Im-3m Li (110)/P63/mmc Ti (0001), lattice match 4 by r2SCAN+rVV10 => ideal work of separation (W_sep) 1.93 J m⁻², shortest interatomic distance across the interface 2.75 Å, CPD -1.48 eV
Ru (0001)/ZrSiO4 (101) interface by r2SCAN+rVV10 with HSE06 band edges => Schottky barrier to the conduction band 2.97 eV
P63/mmc Li3As (0001)/Fm-3m GeTe (111) interface by r2SCAN+rVV10 with HSE06 band edges => VBO (film relative to the substrate) -0.260 eV, CBO (film relative to the substrate) 0.541 eV
Ni (111)/anatase-type TiO2 (001) interface by r2SCAN+rVV10 (remark: this method failed a lab check: a work of adhesion's change between two substrates) => separation work 1.53 J m⁻², work of adhesion (limited to the metal's work of cohesion) 1.53 J m⁻², equilibrium contact angle 112 degrees; vs expt.: Ni on TiO2: work of adhesion = 1.76 J/m² (liquid metal, sessile drop)
F-43m ZnTe (110)/Pmn21 Cu2ZnSiS4 (010) by r2SCAN+rVV10 => ideal work of separation (W_sep) 0.487 J m⁻², shortest interatomic distance across the interface 2.54 Å, interface dipole Δ 0.0489 eV
Fm-3m Ar (111)/P63/mmc WSe2 (0001) interface by r2SCAN+rVV10 with HSE06 band edges => VBO (film relative to the substrate) -5.86 eV, CBO (film relative to the substrate) 3.13 eV
Fm-3m ScS (100)/Pnma Ca2Si (001) by r2SCAN+rVV10 (remark: this method failed a lab check: work of separation) => ideal work of separation (W_sep) 0.913 J m⁻²
AlP/InAlP (In content 25%) grown on In0.25Al0.75P(001) by HSE06+SOC => CBO (second layer relative to the first layer) 0.240 eV, VBO (first layer relative to the second layer) -0.0885 eV, computed E_g(first layer) 2.04 eV, computed E_g(second layer) 2.20 eV
Pm-3n V3Sn (111)/R-3m RbNdO2 (0001) by r2SCAN+rVV10 => shortest interatomic distance across the interface 3.55 Å, interface dipole Δ 2.55 eV
Fm-3m Au (110)/C2/c YNbO4 (22-1), lattice match 2 by r2SCAN+rVV10 => shortest interatomic distance across the interface 2.24 Å, interface dipole Δ 0.232 eV
P4/mmm TiAlN2 (001) [rock salt (100)]/Pm-3m LaZn (100) by r2SCAN+rVV10 => ideal work of separation (W_sep) 2.15 J m⁻², shortest interatomic distance across the interface 2.01 Å, CPD -2.42 eV
film of Zr on InAlP2 (001) by r2SCAN with HSE06 band edges (remark: this method failed a lab check: a barrier's change between two contacts on one III–V crystal; this method failed a lab check: a barrier's change between two nitrides or other such compounds on Si or Ge) => Schottky barrier to the conduction band 1.02 eV, Schottky barrier to the valence band 1.21 eV
bilayer YTe3 by r2SCAN+rVV10 (remark: this method failed a lab check: work of separation) => work of adhesion (W_ad) 0.375 J m⁻²
Fm-3m Cu (110)/Cm AlGa3N4 (010) [wurtzite (11-20)] by r2SCAN+rVV10 (remark: this method failed a lab check: work of separation) => ideal work of separation (W_sep) 1.89 J m⁻²
I41/amd Sn (101)/Fm-3m ZrB12 (110) by r2SCAN+rVV10 => ideal work of separation (W_sep) 1.90 J m⁻², shortest interatomic distance across the interface 2.30 Å, CPD -0.488 eV
film of NbB2 on InP (110) by r2SCAN with HSE06 band edges (remark: this method failed a lab check: a barrier's change between two contacts on one III–V crystal; this method failed a lab check: a barrier's change between two nitrides or other such compounds on Si or Ge) => Schottky barrier to the conduction band 0.306 eV, Schottky barrier to the valence band 1.03 eV
film of Ti5Si3 on AlGaAs2 (001) by r2SCAN with HSE06 band edges (remark: this method failed a lab check: a barrier's change between two contacts on one III–V crystal; this method failed a lab check: a barrier's change between two nitrides or other such compounds on Si or Ge) => Schottky barrier to the conduction band 0.718 eV, Schottky barrier to the valence band 1.02 eV
Pm-3m SrTiO3(100) on C2/m As2Te3(100) by r2SCAN+rVV10 with HSE06 band edges => VBO (film relative to the substrate) -1.73 eV, CBO (film relative to the substrate) 0.942 eV
film of Pnma Co2Si (001) on P42/mcm AgTaF6 (110) by r2SCAN+rVV10 with HSE06 band edges (remark: this method failed a lab check: a barrier's change between two metals on one substrate) => Schottky barrier to the conduction band 3.51 eV, Schottky barrier to the valence band 1.69 eV
Pm-3m HoRh (110)/Cmc21 HfGeTe4 (010) by r2SCAN+rVV10 (remark: this method failed a lab check: work of separation) => ideal work of separation (W_sep) 1.35 J m⁻²
Pm-3m NiAl(111) on Fm-3m K2Pt(111) by r2SCAN+rVV10 => shortest interatomic distance across the interface 2.44 Å, interface dipole Δ 3.21 eV
P-62m Pd2Si(10-10) on I41/amd ThSiO4(100) by r2SCAN+rVV10 => shortest interatomic distance across the interface 1.74 Å, interface dipole Δ 1.25 eV
ML WS2/Nb (100) interface by r2SCAN+rVV10 with HSE06 band edges (remark: the sheet didn't stay whole; this method failed a lab check: a barrier's change between two contacts, against spectra) => Schottky barrier to the conduction band 0.715 eV, Schottky barrier to the valence band 1.35 eV
CaC4O4 (space group I41/amd) by r2SCAN+rVV10 => crystallographic density D_x 2.10 g/cc, ΔE vs. competing phases 369 meV atom⁻¹, atomisation energy per atom 6.18 eV per atom